When NbN in Fm3̄m, #225 (relaxed [111] tensile loading at a fixed hydrostatic pressure of −2 GPa, stress and strain measured from equilibrium at that pressure) is calculated with r2SCAN meta-GGA (remark: in r2SCAN the structure is unstable, or nearly so, even before it's strained), the true stress at 1% tensile strain is 1.79 GPa, the true stress at 2.5% tensile strain is 4.69 GPa, the true stress at 5% tensile strain is 9.99 GPa, the true stress at 7.5% tensile strain is 14.4 GPa, the true stress at 10% tensile strain is 18.0 GPa and the true stress at 12.5% tensile strain is 20.0 GPa. We ran LC-ωPBE-D3(BJ)/SMD//B3LYP-D4 on neutral hydrolysis in water of the Y–O bond in the Y silicate cluster model Y(OH)₂(H₂O)–OSi(OH)₃ (+3 explicit H2O, pure H2O, hydrolysis) (remark: this method missed its lab check; includes the metal's uptake of water; the metal may hold too few waters; forms with a further bridge, which can be much lower, were left out) and found that its relative Gibbs free energy of the Y–O cleavage TS at 25 °C (separated reactants = 0) is -9.5 kJ mol⁻¹. We ran DFT (PBEsol) on a Cl adatom on Ir(100) (remark: not checked against measurements) and found that its energy change on adsorbing an isolated atom on the surface (negative if bound) is -3.740 eV. We ran CCSD(T)//ωB97X-D3(BJ) on the gas-phase dissociative ionization e⁻ + MgCp(iPr) → MgCp⁺ + iPr + 2 e⁻ (remark: not checked against measurements) and found that its 0 K thermochemical limit for the reaction is 8.84 eV. We ran r²SCAN+rVV10 on rev-vdW-DF2 geometries on an ordered monolayer of the thiol C7H8S (R-SH → RS* + ½ H2, R = benzyl) on bare Mo(110) (4.09 molecules per nm², 2 per cell) (remark: not checked against measurements) and found that its grafting energy per molecule from the vapour onto the ungrafted surface (favourable when negative) is -3.12 eV and its WF of the uncoated surface is 4.77 eV. When a Zn atom (bonded to 5 O; to 4 O without the defect; 2.49 Å from the defect) at interstitial H (charge -1; as a hydroxyl; nearest metals Zn at 2.5 Å, Zn at 2.6 Å, Ga at 2.7 Å, Zn at 2.7 Å and Ga at 2.7 Å) in amorphous Ga-Zn oxide (Ga:Zn = 1:2) is calculated with r2SCAN meta-GGA (remark: not checked against measurements; a learned potential made the glass; metals trap two of the electrons, and in HSE06 such forms are almost never as stable as charge +1; includes a lasting rearrangement of the glass; without the cell's charged background, about 0.2 eV higher per unit of positive charge; with the core hole its sign may differ), the Zn 1s BE shift (initial state only) vs. mean Zn BE of the defect-free film is 0.08 eV and the initial-state Zn 1s core-level binding energy shift relative to the same atom in the defect-free structure is 0.04 eV. When a C atom (bonded to H and 2 C, and to N of the surface) of intact adsorbed RuCp2 on bare β-Si3N4(0001) (coverage 0.67 per nm²) is calculated with r²SCAN ΔSCF on r²SCAN+rVV10 geometries (remark: not checked against measurements; the surface is metastable, as it has a lower form; partly dissociated, with a bond stretched by over 18%), the core-level C 1s binding-energy shift (relative to C bonded to H, 2 C and Ru in gaseous RuCp2) is 1.26 eV. When NaCl-type AlN with 8.33% Sr and 8.33% Ti substitution on the cation sublattice (zero stress, one Al₄₀Sr₄Ti₄N₄₈ special quasirandom structure (SQS)) is calculated with r²SCAN+rVV10, the Bader charge of Al (average) is 2.52 e, the Bader charge of Ti (average) is 2.09 e, the Bader charge of Sr (average) is 1.37 e and the Bader charge of N (average) is -2.39 e.